DFT results

AM05 gives Ag₂ZnTiTe₄ in I4̄ (remark: doubtful: it includes the strain energy of another functional's geometry) a formation enthalpy of -0.3 eV per atom.